According to PBEsol, monoclinic AlIn₄N₂As₃ in C2 has an enthalpy of formation of -0.2 eV atom⁻¹.
Measurements on TiO2 (phase not stated) find a formation enthalpy of -944.7 kJ/mol (298 K). At the PBE level, TiO2 in P63/mmc shows an enthalpy of formation of -3.0 eV atom⁻¹.
At the r2SCAN level, orthorhombic Co₂CaO₄ in Pnma shows an enthalpy of formation of -1.9 eV atom⁻¹.
According to r2SCAN, tetragonal Be₄CdSe₅ in I4̄m2 (remark: doubtful: it includes the strain energy of another functional's geometry) has an enthalpy of formation of -0.9 eV atom⁻¹.
At the PET-OMat-S (machine-learned potential) level, rhombohedral PbBeSTe in R3m (remark: doubtful: it includes the strain energy of another functional's geometry) shows an enthalpy of formation of -0.4 eV atom⁻¹.
According to PBE, hexagonal WP (tungsten phosphide) in P6̄m2 has an enthalpy of formation of -0.4 eV atom⁻¹.
Experiment gives HfSi (Pnma) a formation enthalpy of -34 kcal/mol (298 K, listed as formation energy). According to PBEsol, orthorhombic HfSi (hafnium monosilicide) in Cmmm has an enthalpy of formation of -0.5 eV atom⁻¹.
According to MACE-MPA-0 (machine-learned potential), orthorhombic Mo₂Hf₂CN in Cmmm has an enthalpy of formation of -0.7 eV atom⁻¹.
At the PBEsol level, monoclinic Nb₃AsP₂ in C2 shows an enthalpy of formation of -1.0 eV atom⁻¹.
At the r2SCAN+rVV10 level, trigonal TaHfSSe₃ in P3m1 shows an enthalpy of formation of -1.3 eV atom⁻¹.
According to vdW-DF2, CdZrO3 in R3c has an enthalpy of formation of -2.8 eV atom⁻¹.
According to rev-vdW-DF2, trigonal K₂As₂SnS₆ in P3̄ has an enthalpy of formation of -0.7 eV atom⁻¹.
At the PBE+D3(BJ) level, tetragonal ordered Ge₀.₉Si₀.₁ in I4̄m2 shows an enthalpy of formation of 0.0 eV atom⁻¹.
At the PBEsol level, tetragonal Sr₂MgWO₆ (strontium magnesium tungstate) in P4/mbm shows an enthalpy of formation of -2.6 eV atom⁻¹.
At the PBE level, cubic Sn₄Ge₃C in P4̄3m shows an enthalpy of formation of 0.4 eV atom⁻¹.
At the r2SCAN+rVV10 level, trigonal Al₄Ga₂N₃Sb₃ in P3m1 shows an enthalpy of formation of -0.4 eV atom⁻¹.
At the SevenNet-0 (machine-learned potential) level, rhombohedral NiCoRu₂Si₈ in R3̄m shows an enthalpy of formation of -0.4 eV atom⁻¹.
According to PBE, orthorhombic ZnCuS₂ in Pmc2₁ has an enthalpy of formation of -0.4 eV atom⁻¹.
According to MACE-MPA-0 (machine-learned potential), trigonal Ge₁₁Sn in P3m1 has an enthalpy of formation of 0.0 eV atom⁻¹.
According to LDA, trigonal Al₆NiCo₂ in P3̄m1 has an enthalpy of formation of -0.4 eV atom⁻¹.
At the PBE+U level, Ba3NiP2O9 in P63/mmc shows an enthalpy of formation of -2.7 eV atom⁻¹.
According to rev-vdW-DF2, Pt2InAs in Pmn21 has an enthalpy of formation of -0.3 eV atom⁻¹.
According to SevenNet-l3i5+D3(BJ) (machine-learned potential), orthorhombic ordered Hf₀.₇₅Zr₀.₂₅S₂ in Pmm2 has an enthalpy of formation of -1.5 eV atom⁻¹.
According to r2SCAN, cubic SnMo in P2₁3 has an enthalpy of formation of 0.3 eV atom⁻¹.